DFT results

| Compound | Symmetry | Functional | Result |
|---|---|---|---|
| K$_2$MgMo$_2$O$_8$·2H$_2$O | P$\bar{1}$ | r2SCAN | bulk over shear modulus 1.94; longitudinal sound speed 4.56 km/s; transverse sound speed 2.52 km/s; mean sound speed 2.81 km/s; Debye temperature 354 K; minimum lattice thermal conductivity 0.96 W/(m K) |
| AgCu2GaTe4 | I-42m | r²SCAN+rVV10 | nearest neighbours (Cu–Te) 2.54 Å; nearest neighbours (Ga–Te) 2.62 Å; nearest neighbours (Ag–Te) 2.72 Å |
| CaS$_2$ | I4/mcm | r²SCAN shifted to the HSE06 gap | refractive index at 589 nm (across c) 2.57; refractive index at 589 nm (along c) 2.21 |
| CaMnTeO$_6$ | P312 | r²SCAN+U | bulk over shear modulus 1.91; longitudinal sound speed 6.46 km/s; transverse sound speed 3.59 km/s; mean sound speed 4.00 km/s; Debye temperature 514 K; minimum lattice thermal conductivity 1.4 W/(m K) |
| Na2AgF6 | P21/c | r2SCAN | formation energy -1.92 eV per atom |
| V4CrCo | P4/mmm | r2SCAN | absorption of a small sphere in water (400 to 700 nm) 9.1 μm²/μm³; absorption of a small sphere in water (700 to 1350 nm) 3.8 μm²/μm³ |
| La$_6$SbS$_4$ | Cmcm | r²SCAN+rVV10 | magnetic moment 0.00 μB per atom |
| SrSc2S4 | Pnma | r2SCAN | field gradient Vzz (Sr) 1.37 ×10²¹ V/m²; field gradient's asymmetry (Sr) 0.26; quadrupole coupling size (Sr) 10.1 MHz; highest NQR line (Sr) 1.67 MHz |